Simulation summary

Ca2ZnPN (space group P2_1/m) by r2SCAN + SOC → r2SCAN gap with the coupling 1.17 eV
Cs2RbSeF (space group P4/mmm) by r2SCAN + SOC → r2SCAN gap with the coupling 2.34 eV
ordered Cs1.5Rb0.5AgP (space group Pm) by r2SCAN + SOC → r2SCAN gap with the coupling 1.19 eV
C6H17BClN (space group P2_1) by r2SCAN + SOC → r2SCAN gap with the coupling 6.32 eV
C10H17NO6 (space group P21) by r2SCAN + SOC → r2SCAN gap with the coupling 5.07 eV
Sr4Zr4O11 (space group Pm) by r2SCAN + SOC → r2SCAN gap with the coupling 0.20 eV
C13H20N2O5 (space group C2/c) by r2SCAN + SOC → r2SCAN gap with the coupling 3.32 eV
K3Sr2Cl7 (space group I4/mmm) by r2SCAN + SOC → r2SCAN gap with the coupling 5.11 eV
Na6O(PO4)I (space group F-43m) by r2SCAN + SOC → r2SCAN gap with the coupling 3.12 eV
Ce2CdN2Te2 (space group P42/nmc) by r2SCAN + SOC → r2SCAN gap with the coupling 0.42 eV
Ag9Si2O8(NO3) (space group P1) by r2SCAN + SOC → r2SCAN gap with the coupling 0.59 eV
Sn3O2F2 (space group Pnma) by r2SCAN + SOC → r2SCAN gap with the coupling 2.41 eV
NaBaBiZrO6 (space group F-43m) by r2SCAN + SOC → r2SCAN gap with the coupling 2.02 eV
CuHgSeBr (space group Pmma) by r2SCAN + SOC → r2SCAN gap with the coupling 0.91 eV
ordered Cd0.5Zn0.5S (space group I-42d) by r2SCAN + SOC → r2SCAN gap with the coupling 1.97 eV
Ra2LaPaO6 (space group C2/m) by r2SCAN + SOC → r2SCAN gap with the coupling 3.32 eV
Cs2Rb3CuSb2 (space group R-3m) by r2SCAN + SOC → r2SCAN gap with the coupling 1.37 eV
SbP4O12 (space group P-1) by r2SCAN + SOC → r2SCAN gap with the coupling 2.70 eV
C9H20Br4ClN (space group I-4) by r2SCAN + SOC → r2SCAN gap with the coupling 3.06 eV
GaCl2 (space group Pnna) by r2SCAN + SOC → r2SCAN gap with the coupling 3.89 eV
C12H10Br2 (space group C2/c) by r2SCAN + SOC → r2SCAN gap with the coupling 3.03 eV
Li3PaGe2Se6 (space group C2/m) by r2SCAN + SOC → r2SCAN gap with the coupling 0.92 eV
Cs2CaZn2S4 (space group C2/m) by r2SCAN + SOC → r2SCAN gap with the coupling 3.15 eV
RbAgPtBr6 (space group P312) by r2SCAN + SOC → r2SCAN gap with the coupling 1.16 eV
TlIn5S6 (space group P2_1/m) by r2SCAN + SOC → r2SCAN gap with the coupling 1.25 eV
C5H9N9 (space group P2_1/m) by r2SCAN + SOC → r2SCAN gap with the coupling 3.42 eV
trigonal BiF3 by r2SCAN + SOC → r2SCAN gap with the coupling 4.80 eV
BaLaSi4N7 (space group P6_3mc) by r2SCAN + SOC → r2SCAN gap with the coupling 2.96 eV
Rb3Cd2F7 (space group I4/mmm) by r2SCAN + SOC → r2SCAN gap with the coupling 4.33 eV
CaHf2TeO8 (space group Cmmm) by r2SCAN + SOC → r2SCAN gap with the coupling 2.96 eV
C32H36N8O2Tl2 (space group P-1) by r2SCAN + SOC → r2SCAN gap with the coupling 4.56 eV
Zr2Ni2InSb (space group I-42d) by r2SCAN + SOC → r2SCAN gap with the coupling 0.60 eV